Calculations on Li3LaBi2 (P-3m1, no. 164) ((0001) in-plane biaxial strain of +2%) with RPBE yield an elastic strain energy of 4.847 meV atom⁻¹ and a mean biaxial stress (tension positive) of 1.468 GPa. With MACE-MPA-0 (machine-learned potential), we obtain for Mg3Y2As4 (P-43m, no. 215) ((001) in-plane biaxial strain of +1.5%) an elastic strain energy of 3.251 meV atom⁻¹ and a mean biaxial stress (tension positive) of 1.174 GPa. With r²SCAN, we obtain for bixbyite In2O3 (Ia-3, no. 206) ((001) in-plane biaxial strain of -2%) an elastic strain energy of 8.802 meV atom⁻¹ and a mean biaxial stress (tension positive) of -5.246 GPa. Calculations on a nanosheet of BiSb3Te6 (+1% in-plane biaxial strain) with PBE+D3(BJ) yield an elastic strain energy of 1.566 meV atom⁻¹ and a mean in-plane stress (σxx + σyy)/2 (negative in compression) of 0.760 N/m. Calculations on GeSnS3Se (P3m1, no. 156) ((0001) plane strained biaxially by -4.5%, remaining dimensions unchanged) with PBE+D3(BJ) yield an elastic strain energy of 50.52 meV atom⁻¹ and a mean biaxial stress (tension positive) of -9.038 GPa. With PET-MAD-S 1.6+D3(BJ) (machine-learned potential), we obtain for zinc-blende InAs (F-43m) (+1% uniaxial strain along [111]) an elastic strain energy of 0.744 meV atom⁻¹ and a σ_uniaxial (tensile > 0) of 0.840 GPa. With PET-OMat-S (machine-learned potential), we obtain for AlGa3N2P2 (P3m1, no. 156) ((0001) in-plane biaxial strain of +2.4%) an elastic strain energy of 11.09 meV atom⁻¹ and a mean biaxial stress (tension positive) of 4.475 GPa. With MACE-MPA-0+D3(BJ) (machine-learned potential), we obtain for GdGa3O6 (Cm) (+1.2% biaxial strain in the (001) plane) an elastic strain energy of 2.547 meV atom⁻¹ and a mean biaxial stress (tension positive) of 2.745 GPa. Calculations on Li8HfO6 (R-3, no. 148) ((11-20) in-plane biaxial strain of -2.4%) with GGA-PBEsol yield an elastic strain energy of 7.129 meV atom⁻¹ and a mean biaxial stress (tension positive) of -5.383 GPa. Calculations on Pd2Si (Fm-3m, no. 225) ((001) in-plane biaxial strain of +0.5%) with PET-OMat-S (machine-learned potential) yield an elastic strain energy of 0.329 meV atom⁻¹ and a mean biaxial stress (tension positive) of 0.716 GPa. Calculations on SnGeO4 (Cmmm, no. 65) (+3% strain along [001], no Poisson relaxation) with PET-MAD-S 1.6 (machine-learned potential) yield an elastic strain energy of 12.90 meV atom⁻¹ and a σ_uniaxial (tensile > 0) of 12.44 GPa. Calculations on LaPd3Se4 (Pm-3n, no. 223) ((110) in-plane biaxial strain of -0.75%) with PET-MAD-S 1.6 (machine-learned potential) yield an elastic strain energy of 0.817 meV atom⁻¹ and a mean biaxial stress (tension positive) of -0.797 GPa. With MACE-MPA-0 (machine-learned potential), we obtain for ScAlN2 (P-3m1) (+3.6% shear strain between [1-100] and [0001]) an elastic strain energy of 5.720 meV atom⁻¹ and a shear stress component of 5.101 GPa. With GGA-PBE, we obtain for BaPbTiSnO6 (F-43m, no. 216) (under uniaxial strain of -1.2% in the [001] direction) an elastic strain energy of 1.334 meV atom⁻¹ and a σ_uniaxial (tensile > 0) of -2.610 GPa. Calculations on NbW2CN2 (P-6m2, no. 187) (under uniaxial strain of -1.2% in the [0001] direction) with PET-OMAD-S (machine-learned potential) yield an elastic strain energy of 2.741 meV atom⁻¹ and a σ_uniaxial (tensile > 0) of -7.255 GPa. Calculations on SnSiGe2 (P3m1) (-0.75% biaxial strain in the (0001) plane) with GGA-PBEsol yield an elastic strain energy of 1.500 meV atom⁻¹ and a mean biaxial stress (tension positive) of -1.157 GPa. With PET-OMat-S+D3(BJ) (machine-learned potential), we obtain for WMoSe4 (P-6m2) (+1.6% biaxial strain in the (0001) plane) an elastic strain energy of 6.750 meV atom⁻¹ and a mean biaxial stress (tension positive) of 3.331 GPa. Calculations on Co3Pd (C2/m, no. 12) ((001) in-plane biaxial strain of +1.5%) with MEAM (force field) yield an elastic strain energy of 8.606 meV atom⁻¹ and a mean biaxial stress (tension positive) of 7.175 GPa. Calculations on HfZr2TiO8 (P2, no. 3) (applied [010]–[001] shear of +2.25%) with MACE-MPA-0 (machine-learned potential) yield an elastic strain energy of 0.856 meV atom⁻¹ and a shear stress component of 0.878 GPa. Calculations on a nanosheet of CdPb3O4 (+1.6% in-plane biaxial strain) with rev-vdW-DF2 yield an elastic strain energy of 2.758 meV atom⁻¹ and a mean in-plane stress (σxx + σyy)/2 (negative in compression) of 1.500 N/m. With GGA-PBE, we obtain for Pb2MoWO8 (I-4) (-3% uniaxial strain along [110]) an elastic strain energy of 3.743 meV atom⁻¹ and a σ_uniaxial (tensile > 0) of -2.579 GPa. With GFN1-xTB (tight binding), we obtain for Co4GeSi3 (R3, no. 146) ((0001) in-plane biaxial strain of -2.25%) an elastic strain energy of 10.12 meV atom⁻¹ and a mean biaxial stress (tension positive) of -6.516 GPa. With MACE-MPA-0 (machine-learned potential), we obtain for SiGe (Pnma) (+1% uniaxial strain along [010]) an elastic strain energy of 0.840 meV atom⁻¹ and a σ_uniaxial (tensile > 0) of 1.228 GPa. With GGA-PBEsol, we obtain for naumannite (Ag2Se) ((001) plane strained biaxially by +1.5%, remaining dimensions unchanged) an elastic strain energy of 4.491 meV atom⁻¹ and a mean biaxial stress (tension positive) of 2.457 GPa.